Calculated properties

Calculations on trigonal NbWSe$_{3}$Te in P3m1 with rVV10 yield a D(E) averaged from about 0.4 eV below to about 0.4 eV above E$_{F}$ of 0.522 states/eV per atom.
Calculations on tetragonal MnGaGe in P4/nmm with BLYP yield a D(E) averaged from about 0.4 eV below to about 0.4 eV above E$_{F}$ of 0.599 states/eV per atom, a near-E$_{F}$ spin polarization of -37.86 % and a maximum site-projected spin moment of 1.727 Bohr magnetons. Experiment gives MnGaGe (P4/nmm) an ordered moment of 1.66 μB (Cu2Sb type, for Mn, M(I) site).
Calculations on orthorhombic Ru$_{2}$Cu$_{3}$Pt$_{5}$Al$_{4}$ in Amm2 with DFT-PBEsol yield a D(E) averaged from about 0.4 eV below to about 0.4 eV above E$_{F}$ of 0.669 states/eV per atom, a shear modulus (VRH average) of 51.93 GPa, an isotropic Young's modulus in the Voigt–Reuss–Hill (VRH) scheme of 142.9 GPa, a highest Γ-point phonon frequency of the simulation cell of 352.3 cm^-1, a mixing energy relative to RuCu$_{4}$Al$_{2}$ and RuPt$_{4}$Al$_{2}$ in the I4mm structure of -120.6 meV/atom and an isotropic Poisson ratio (VRH) of 0.376.
Calculations on Cl substituting for P (Cl$_{\mathrm{P}}$) in cubic V$_{3}$P in Pm-3n (1 out of 8) with DFT (LDA) yield a D(E) averaged from about 0.4 eV below to about 0.4 eV above E$_{F}$ of 0.651 states/eV per atom.
With SG4, we obtain for Cd substituting for In (Cd$_{\mathrm{In}}$) in cubic Pt$_{7}$In in Fm-3m (1 out of 8) a D(E) averaged from about 0.4 eV below to about 0.4 eV above E$_{F}$ of 1.142 states/eV per atom.
Calculations on hexagonal YAgIn in P-62m with DFT-PBEsol yield a D(E) averaged from about 0.4 eV below to about 0.4 eV above E$_{F}$ of 0.503 states/eV per atom.
Calculations on a two-dimensional structure of CrMnSe$_{4}$ with DFT-PBEsol yield a D(E) averaged from about 0.4 eV below to about 0.4 eV above E$_{F}$ of 0.488 states/eV per atom, a near-E$_{F}$ spin polarization of 45.74 % and a maximum site-projected spin moment of 2.842 Bohr magnetons.
With DFT-HSE06, we obtain for TiW3 in R-3m a D(E) averaged from about 0.4 eV below to about 0.4 eV above E$_{F}$ of 0.632 states/eV per atom.
With MGGAC, we obtain for trigonal Ru$_{3}$Rh$_{2}$Co$_{7}$ in P3m1 a D(E) averaged from about 0.4 eV below to about 0.4 eV above E$_{F}$ of 0.966 states/eV per atom, a near-E$_{F}$ spin polarization of -28.39 % and a maximum site-projected spin moment of 2.043 Bohr magnetons.
With DFT-PBEsol, we obtain for Al substituting for Sn (Al$_{\mathrm{Sn}}$) in monoclinic Au$_{3}$SnP$_{7}$ in P2$_{1}$/m (1 out of 4) a D(E) averaged from about 0.4 eV below to about 0.4 eV above E$_{F}$ of 0.120 states/eV per atom.
Calculations on Mn substituting for Ru (Mn$_{\mathrm{Ru}}$) (next to 4 Al, 1 Pt, 5 Ru and 4 Ti) in tetragonal TiRu$_{2}$Pt$_{2}$Al$_{3}$ in P4mm (1 out of 8) with HSEsol yield a D(E) averaged from about 0.4 eV below to about 0.4 eV above E$_{F}$ of 0.203 states/eV per atom.
With r²SCAN+SOC, we obtain for tetragonal Ta$_{4}$CoP in I422 a D(E) averaged from about 0.4 eV below to about 0.4 eV above E$_{F}$ of 0.561 states/eV per atom.
Calculations on Zn substituting for Sn (next to 2 Ag and 5 Au) in Au7AgIn6Sn2 in Pmm2 (1 in 4) with DFT-HSE06 yield a D(E) averaged from about 0.4 eV below to about 0.4 eV above E$_{F}$ of 0.280 states/eV per atom.
With optB86b-vdW, we obtain for tetragonal Hf$_{5}$Pd$_{3}$ in P4/mmm a D(E) averaged from about 0.4 eV below to about 0.4 eV above E$_{F}$ of 0.793 states/eV per atom.
Calculations on hexagonal CaPd$_{4}$Ga$_{6}$ in P-6m2 with MS1 yield a D(E) averaged from about 0.4 eV below to about 0.4 eV above E$_{F}$ of 0.352 states/eV per atom.
With r²SCAN+D3(BJ), we obtain for trigonal ordered Hf$_{0.5}$Ti$_{0.5}$Te$_{2}$ in P-3m1 a D(E) averaged from about 0.4 eV below to about 0.4 eV above E$_{F}$ of 0.370 states/eV per atom.
With DFT-HSE06, we obtain for Li substituting for Mg (Li$_{\mathrm{Mg}}$) (site 2 of 3) in orthorhombic Mg$_{5}$Sb in Cmmm (1 out of 30) a D(E) averaged from about 0.4 eV below to about 0.4 eV above E$_{F}$ of 0.338 states/eV per atom.
With DFT-HSE06, we obtain for a neutral Si vacancy (V$_{\mathrm{Si}}$) in monoclinic Hf$_{4}$SiC$_{2}$ in P2$_{1}$/m (28-atom supercell) a D(E) averaged from about 0.4 eV below to about 0.4 eV above E$_{F}$ of 0.349 states/eV per atom.
Calculations on orthorhombic Pt$_{3}$Si in Pnma with BLYP yield a D(E) averaged from about 0.4 eV below to about 0.4 eV above E$_{F}$ of 0.308 states/eV per atom.
Calculations on Ca2IrPtN2 in Pmmm with DFT-PBEsol yield a D(E) averaged from about 0.4 eV below to about 0.4 eV above E$_{F}$ of 0.327 states/eV per atom.
With DFT-r2SCAN, we obtain for a neutral Nb-on-Ir antisite defect (Nb$_{\mathrm{Ir}}$) in monoclinic Nb$_{2}$Mo$_{4}$IrAl in Pm (32-atom supercell) a D(E) averaged from about 0.4 eV below to about 0.4 eV above E$_{F}$ of 0.866 states/eV per atom.
With r²SCAN+SOC, we obtain for Al substituting for Ga (Al$_{\mathrm{Ga}}$) in hexagonal La$_{3}$Ga in P6$_{3}$/mmc (1 out of 6) a D(E) averaged from about 0.4 eV below to about 0.4 eV above E$_{F}$ of 0.993 states/eV per atom.
Calculations on a neutral La interstitial in La3TlC in Pm-3m (35-atom cell) with DFT-r2SCAN yield a D(E) averaged from about 0.4 eV below to about 0.4 eV above E$_{F}$ of 0.554 states/eV per atom.
Calculations on AlHfIr₂Sr in I4̄m2 with HISS yield a D(E) averaged from about 0.4 eV below to about 0.4 eV above E$_{F}$ of 0.407 states/eV per atom.